Computed values

Compound	Symmetry	System	Method	Remark	Result
VZn₂N₃	Cmc2₁, no. 36	Zn-on-N antisite defect, site 4a at 0 0.35 0.85	r²SCAN with HSE06 band edges	further charges may be stable	(+2/+3) charge transition level above the VBM 0.90 eV; (+2/+3) charge transition level below the CBM 1.44 eV; (+1/+2) charge transition level above the VBM 1.68 eV; (+1/+2) charge transition level below the CBM 0.66 eV
(100) In₃Ca₈ surface	P-1, no. 2	terminated by Ca over Ca and Ca₂In₂	r²SCAN	-	E_surf 0.67 J/m2
(0001) SiP₂Se₆ surface	R3, no. 146	terminated by 3 Se over P, from the bulk band edges	HSE	-	electron affinity (EA) 4.46 eV
(001) ScCoSr₂AsO₃ surface	P4/nmm, no. 129	terminated by O over Sr	r²SCAN	-	average surface stress (fxx + fyy)/2 (positive in tension) 1.6 N/m